Calculated properties

Compound  Symmetry  Case  Functional  Result
Pd9Te4  P2_1/c  -  r²SCAN  G 29 GPa; E 80 GPa
orthorhombic-I HfO2  Pbca  (111) surface  r²SCAN  specific surface energy 1.63 J m⁻²
MoZr2Y12NaO24  R-3  -  r²SCAN  calculated density 5.02 g/cm³; decomposition energy ΔEd (compound minus competing phases) 55 meV atom⁻¹; cohesive energy 7.01 eV/atom
MgCs2Cl4  I4/mmm  -  r2SCAN+rVV10  incompressibility 24 GPa